First-principles data

Task: estimate the DFT-r2SCAN result for monoclinic InCr5S8 (C2/m, no. 12) (remark: doubtful: it includes the strain energy of another functional's geometry).
Answer: ΔEf -1.0 eV atom⁻¹

Q: What does BEEF-vdW give for cubic Sm3InO (Pm-3m, no. 221)?
A: The ΔEf is -1.4 eV atom⁻¹.

Task: estimate the DFT (LDA) result for tetragonal CdNbPt2 (P4/mmm, no. 123) (remark: doubtful: it includes the strain energy of another functional's geometry).
Answer: ΔEf -0.5 eV atom⁻¹

Task: estimate the AM05 result for Ga2SbP2As (Pmm2) (remark: doubtful: it includes the strain energy of another functional's geometry).
Answer: ΔEf 0.0 eV atom⁻¹

Task: estimate the rev-vdW-DF2 result for SbInSeTe2 (R3m).
Answer: ΔEf -0.3 eV atom⁻¹

Q: What does rev-vdW-DF2 give for trigonal Ti4SnSe6Te4 (P3m1, no. 156)?
A: The ΔEf is -0.8 eV atom⁻¹.

Q: What does DFT-r2SCAN give for cubic AuGeSb (P213, no. 198)?
A: The ΔEf is 0.0 eV atom⁻¹.

Q: What does r2SCAN+rVV10 give for rhombohedral Pb5Si8C (R3m, no. 160) (remark: doubtful: it includes the strain energy of another functional's geometry)?
A: The ΔEf is 0.5 eV atom⁻¹.

Q: What does DFT-r2SCAN give for tetragonal Co2Cu2Al3 (I4mm, no. 107)?
A: The ΔEf is -0.3 eV atom⁻¹.

Q: What does BEEF-vdW give for Ba3SiAlSn2 (Imm2)?
A: The ΔEf is -0.5 eV atom⁻¹.

Q: What does r2SCAN+rVV10 give for monoclinic ordered SnS0.4Se1.6 (C2/m, no. 12)?
A: The ΔEf is -0.5 eV atom⁻¹.

Task: estimate the rMS-RPBEl result for Hf4Fe3Pt (Pmmm) (spins ferromagnetic) (remark: doubtful: it includes the strain energy of another functional's geometry).
Answer: ΔEf -0.5 eV atom⁻¹

Q: What does MACE-MPA-0 (machine-learned potential) give for orthorhombic CrMn2Ir3 (Amm2, no. 38)?
A: The ΔEf is -0.2 eV atom⁻¹.

Q: What does DFT-PBEsol give for rhombohedral ScBiO2 (R-3m, no. 166)?
A: The ΔEf is -2.4 eV atom⁻¹.

Q: What does MS-B86bl give for tetragonal SrCuS2 (P4/mmm, no. 123)?
A: The ΔEf is -1.0 eV atom⁻¹.

Q: What does mBEEF give for rhombohedral Pt2Cu2Mn (R-3m, no. 166) (remark: not the ground state; doubtful: it includes the strain energy of another functional's geometry)?
A: The ΔEf is 0.0 eV atom⁻¹.

Task: estimate the DFT (LDA) result for orthorhombic Mn5Fe3 (Cmmm, no. 65) (remark: doubtful: it includes the strain energy of another functional's geometry).
Answer: ΔEf 0.0 eV atom⁻¹

Task: estimate the DFT-PBEsol result for an atomically thin sheet of Ti2MoS6.
Answer: ΔEf -1.0 eV atom⁻¹

Q: What does DFT-HSE06 give for monoclinic HgN4H8Cl2 (C2/m, no. 12)?
A: The ΔEf is -0.3 eV atom⁻¹.

Q: What does DFT (LDA) give for tetragonal CeAsSb (P4/nmm, no. 129) (remark: doubtful: it includes the strain energy of another functional's geometry)?
A: The ΔEf is -0.9 eV atom⁻¹.

Q: What does DFT-r2SCAN give for trigonal Hf2NbS5Te (P3m1, no. 156) (remark: doubtful: it includes the strain energy of another functional's geometry)?
A: The ΔEf is -1.4 eV atom⁻¹.

Q: What does WC give for rhombohedral Zr4SiN5 (R-3m, no. 166) (remark: doubtful: it includes the strain energy of another functional's geometry)?
A: The ΔEf is -1.5 eV atom⁻¹.

Q: What does SCAN+rVV10 give for Sr2TaO4 (I4/mmm)?
A: The ΔEf is -3.1 eV atom⁻¹.

Task: estimate the SevenNet-l3i5 (machine-learned potential) result for trigonal IrRhCoCu (P3m1, no. 156).
Answer: ΔEf 0.0 eV atom⁻¹